{"compound": "GdScO3", "space_group": "Pnma", "method": "r2SCAN (on a learned potential's structures, which DFT didn't relax again where its forces were small, with any size correction from that potential's own relaxations)", "remark": "here with no correction for the supercell's size", "migration energy for vacancy-mediated O diffusion along the most favorable pathway [eV]": 0.59}
{"compound": "barium orthotitanate", "space_group": "I4/mmm, #139", "method": "r2SCAN (on a learned potential's structures, which DFT didn't relax again where its forces were small, with any size correction from that potential's own relaxations)", "migration energy for vacancy-mediated O diffusion along the most favorable pathway [eV]": 0.54}
{"compound": "Ni2CdTeO6", "space_group": "R3, #146", "method": "r2SCAN+U (on a learned potential's structures, which DFT didn't relax again where its forces were small, with any size correction from that potential's own relaxations)", "remark": "here with no correction for the supercell's size", "migration energy for vacancy-mediated O diffusion along the most favorable pathway [eV]": 1.86}
{"compound": "InRuO4 (indium ruthenium oxide)", "space_group": "P2_1/c, #14", "method": "r2SCAN (on a learned potential's structures, which DFT didn't relax again where its forces were small, with any size correction from that potential's own relaxations)", "remark": "here with no correction for the supercell's size", "migration energy for vacancy-mediated O diffusion along the most favorable pathway [eV]": 0.74}
{"compound": "In2MoO6 (indium molybdenum oxide)", "space_group": "P4_2/mnm, #136", "method": "r2SCAN+U+rVV10 (on a learned potential's structures, which DFT didn't relax again where its forces were small, with any size correction from that potential's own relaxations)", "migration energy for vacancy-mediated O diffusion along the most favorable pathway [eV]": 1.34}
{"compound": "Ba4FePaO8", "space_group": "Cmmm", "method": "r2SCAN (on a learned potential's structures, which DFT didn't relax again where its forces were small, with any size correction from that potential's own relaxations)", "remark": "here with no correction for the supercell's size", "migration energy for vacancy-mediated O diffusion along the most favorable pathway [eV]": 0.32}
{"compound": "Bi2NiO6 (bismuth nickel oxide)", "space_group": "P4_2/mnm, #136", "method": "r2SCAN+U (on a learned potential's structures, which DFT didn't relax again where its forces were small, with any size correction from that potential's own relaxations)", "migration energy for vacancy-mediated O diffusion along the most favorable pathway [eV]": 0.85}
{"compound": "LuWO4 (lutetium tungsten oxide)", "space_group": "P2/c, #13", "method": "r2SCAN+U (on a learned potential's structures, which DFT didn't relax again where its forces were small, with any size correction from that potential's own relaxations)", "remark": "here with no correction for the supercell's size", "migration energy for vacancy-mediated O diffusion along the most favorable pathway [eV]": 0.63}